{"compound": "GaAl6", "space_group": "C2/m", "method": "PBEsol", "remark": "doubtful: the k-mesh, or the interpolation on it, may be too coarse", "density of states within about 0.2 eV of the Fermi level [states/eV per atom]": 0.392}
{"compound": "Ti3LiO6", "space_group": "No. 164", "method": "PBE+D3(BJ)", "density of states within about 0.2 eV of the Fermi level [states/eV per atom]": 0.534, "spin polarisation near the Fermi level [%]": 80.24, "largest spin moment on one atom [μB]": 0.408}
{"compound": "Cu3Au-type Zn3Ti", "system": "uniaxial strain ∥ [110]: +1%", "method": "WC", "density of states within about 0.2 eV of the Fermi level [states/eV per atom]": 0.761, "mean Fermi velocity [10⁵ m/s]": 3.538}
{"compound": "BiInAu3", "space_group": "No. 10", "method": "PBEsol", "remark": "doubtful: the k-mesh, or the interpolation on it, may be too coarse", "density of states within about 0.2 eV of the Fermi level [states/eV per atom]": 0.325}
{"compound": "ordered IrGe0.5Si0.5", "space_group": "No. 31", "system": "uniaxial strain ∥ [100]: -1%", "method": "PBEsol", "density of states within about 0.2 eV of the Fermi level [states/eV per atom]": 0.449, "energy relative to the unstrained cell [meV/atom]": 0.150, "uniaxial stress, positive in tension [GPa]": -0.592}
{"compound": "WS2", "system": "atomically thin sheet", "method": "r2SCAN", "density of states within about 0.2 eV of the Fermi level [states/eV per atom]": 0.391}
{"compound": "PbH2", "space_group": "No. 136", "system": "P = 16 GPa", "method": "PBEsol", "density of states within about 0.2 eV of the Fermi level [states/eV per atom]": 0.126}
{"compound": "MgLi2", "space_group": "No. 63", "system": "lattice fixed to that of Li2In", "method": "PW91", "density of states within about 0.2 eV of the Fermi level [states/eV per atom]": 0.466}